{"formula": "the gas-phase dissociative ionization e⁻ + CoOF2 → CoOF + F⁺ + 2 e⁻", "xc": "r2SCAN-D4//ωB97X-D3(BJ)", "remark": "not checked against measurements", "thermochemical onset at 0 K [eV]": 20.85}
{"formula": "Cu2O (copper oxide)", "sg": "Pn-3m, #224", "case": "interstitial chromium", "xc": "r2SCAN with HSE06 band edges", "remark": "a lower state may be missing; the guest may have taken a host atom's site", "zero-phonon line for hole capture in charge state 0 [eV]": 1.20, "structural relaxation energy after a defect of charge 0 captures a hole [eV]": 0.13, "mean energy of the phonons coupled to hole capture by a centre of charge 0 [meV]": 29, "classical energy barrier for hole capture by multiphonon emission at charge 0 [eV]": 2.32, "emission linewidth at room temperature for hole capture by the 0 charge state [eV]": 0.20}
{"formula": "AuCu3-type YPd3", "case": "r2SCAN structure", "xc": "r2SCAN + spin-orbit coupling + Boltzmann transport with a constant mean free path", "remark": "the same calculation in r2SCAN missed its lab check", "Hall carrier density at 295 K from the absolute value of the average Hall coefficient [×10²² cm⁻³]": 4.35, "Hall-effect mobility at 295 K per nm of carrier mean free path [cm²/(V s)]": 0.865}
{"formula": "rutile TiO2 with 2 Ga for Ti and 1 O vacancy in 8 formula units", "case": "lowest arrangement found, (110) film at 0% biaxial strain, space group Cm, the ideal rutile cell's axes a ≤ b", "xc": "r2SCAN+rVV10", "remark": "not checked against measurements; functionals disagree on whether it's polar; for one orientation of the dopants; undoped rutile TiO2 comes out much too soft; includes local shifts around the defects", "mean Ti polar displacement along the a axis [Å]": 0.059, "average polar shift of Ti in the b direction [Å]": 0.059, "average polar displacement of Ti along c [Å]": 0.068}
{"formula": "the gas-phase dissociation ZnEt(nBu) → Zn(nBu) + C2H5", "xc": "B2GP-PLYP-D3(BJ)//ωB97X-D3(BJ)", "remark": "not checked against measurements", "BDE at 0 K [eV]": 2.78}
{"formula": "tetragonal MgF2", "case": "substitutional arsenic impurity at the magnesium site", "xc": "DFT-r2SCAN", "remark": "this charge state isn't settled", "arsenic Bader net charge at a total defect charge of +3 [e]": 3.30}
{"formula": "InGaZnO4 quenched into the amorphous state at 270 K ps⁻¹", "case": "12 O atoms (those within 4 Å of the defect) at an O vacancy holding one H (charge -1; as H on metal; the missing O was bonded to 2 In and 2 Zn; nearest metals Zn at 1.8 Å, In at 2.1 Å, Zn at 2.1 Å, In at 2.4 Å and Ga at 3.3 Å)", "xc": "DFT-r2SCAN", "remark": "not checked against measurements; a learned potential made the glass; it may ionize in a larger cell; metals trap two of the electrons, and in HSE06 such forms are almost never as stable as charge +1; without the cell's charged background, about 0.2 eV higher per unit of positive charge", "average initial-state O 1s core-level binding energy shift relative to the same atoms in the defect-free structure [eV]": -0.02}
{"formula": "non-crystalline SiCN hydrogenated to 21 at.% H (cell formula Si46N32C26H28)", "case": "reaction Si-H + NH3 → Si-NH2 + H2 of one molecule with one Si-H bond, at one 1.48 Å bond picked as typical, with the attacked Si bonded to 1 H, 1 N and 2 C, and the leaving H to 1 Si", "xc": "rev-vdW-DF2 on r2SCAN+rVV10 geometries", "remark": "barely checked against measurements; the glass is a bond-switching model; this glass's gap and easiest reactions may be those of defects; probably about 0.2 eV too low, to judge by coupled cluster on molecules", "transition-state energy relative to the gas-phase molecule and pristine glass [eV]": 1.91, "activation barrier ΔE‡ referenced to the molecule's most stable precursor state at the bond [eV]": 2.25}
{"formula": "thermal ALD of TiSi2 on Si-terminated C54-TiSi2(111) from Ti(N(CH3)2)2Cl2, then SiH3Cl", "case": "doses: 10 Pa for 2 s then 100 Pa for 10 s, with 5 s purges", "xc": "a mean-field microkinetic model on r2SCAN+rVV10//rev-vdW-DF2 (worse than guessing on published processes)", "remark": "this model missed its lab check; growth from the precursor alone may be false; the model has no sink for the precursor's carbon, so any that stays limits growth; some by-products' volatility is assumed; saturation is unsure, as dense layers rebuild the surface; no growth of TiSi2, with solid SiC favoured; that may be false, as this functional puts deposition too far uphill; the precursor alone deposits more if its residues can form a compound", "net Si GPC at 300 °C [atoms/nm²]": 0.036, "net Ti GPC at 300 °C [atoms/nm²]": 0.018, "net Si GPC at 400 °C [atoms/nm²]": 0.054, "net Ti GPC at 400 °C [atoms/nm²]": 0.027}
{"formula": "V_O with added Cl near the a-SiO2/a-InGaZnO4 interface", "case": "1.2 Å into the amorphous InGaZnO4 from interface 2", "xc": "DFT-r2SCAN", "remark": "one site in one model; includes a wider rearrangement of the stack; a lower structure may be missing; not checked against measurements", "reaction energy of passivation with Cl2 as the atomic reservoir, EF at midgap of amorphous InGaZnO4 (negative if exothermic) [eV]": -2.04, "passivation reaction energy with HCl as source and 1/2 H2 as by-product, EF at mid-gap of amorphous InGaZnO4 (negative if exothermic) [eV]": -1.07}
{"formula": "H2O on clean diamond(100) with an (2×1) reconstruction of unbuckled dimers", "case": "coverage 0.99 per nm², reacted: split into OH (on C) and H (on C), 1 O-H bond opened", "xc": "ωB97M-V//r2SCAN+rVV10", "remark": "the same calculation in r2SCAN+rVV10 missed its lab check; other products may be lower", "reaction energy for chemisorption from the gas, with reaction at the surface (negative = exothermic) [eV]": -3.34}
{"formula": "thermal ALD of RuAl on Al-terminated RuAl(100) from Ru(acac)2(CO)2, then Al(CH3)3", "case": "doses: 10 Pa for 2 s then 100 Pa for 10 s, with 5 s purges, acac: acetylacetonate", "xc": "a mean-field microkinetic model on r2SCAN+rVV10//rev-vdW-DF2 (worse than guessing on published processes)", "remark": "this model missed its lab check; the model has no sink for the precursor's carbon, so any that stays limits growth; saturation is unsure, as dense layers rebuild the surface; no growth of RuAl, with solid Al2O3 favoured; that may be false, as this functional puts deposition too far uphill; the co-reactant alone keeps depositing its own metal; not yet steady", "net Al GPC at 300 °C [atoms/nm²]": 0.017, "net Ru GPC at 300 °C [atoms/nm²]": 0.00}